Crystal; Space group; Method; Atomic volume [A^3/atom]
Pb₂SnTi₃O₉; P4/mmm; MACE-MPA-0 (machine-learned potential); 12.5
Hf2TiMoSi4; Pm; SevenNet-l3i5 (machine-learned potential); 15.8